First-principles data

Within DFT-r2SCAN, a chromium-for-indium substitution in InP (indium phosphide) (total magnetization (μB): 3 for q = 0, 4 for q = -1) (remark: such barriers missed their lab check, and real ones can be far lower) is found to have a Marcus activation energy for electron capture by the defect in charge state 0 of 0.00 eV and a Marcus barrier for hole capture in charge state -1 of 0.75 eV. A germanium vacancy in hexagonal germania (net spin moment: 0 μB for charge -2, 1 μB for charge -3, metastable defect configuration for charge -2) was studied in DFT-r2SCAN (remark: a lower electronic state was found; one charge is never the lowest (negative U); an unsure charge correction; one vibration describes it poorly; other motions may carry the capture; from an extrapolated curve; such barriers missed their lab check, and real ones can be far lower), where its Marcus barrier for hole capture in charge state -3 equals 0.06 eV. Within DFT-r2SCAN, a vanadium-for-silicon substitution adjacent to a carbon vacancy in 4H-silicon carbide (space group P63mc) (on the hexagonal C and hexagonal Si sites, net moment 2 μB at charge +1 and 1 μB at charge 0) (remark: the spin is unsure; such barriers missed their lab check, and real ones can be far lower) is found to have a Marcus activation energy for electron capture by the defect in charge state +1 of 0.64 eV, a classical hole capture barrier at charge 0 from the configuration coordinate diagram of 0.21 eV and a Marcus barrier for hole capture in charge state 0 of 0.19 eV. A substitutional gallium atom adjacent to an iron interstitial in Si (silicon) (total magnetization (μB): 4 for q = +1, 3 for q = 0) was studied in HISS (remark: the carrier changes its orbital on the way; such barriers missed their lab check, and real ones can be far lower), where its Marcus barrier for hole capture in charge state 0 equals 0.18 eV.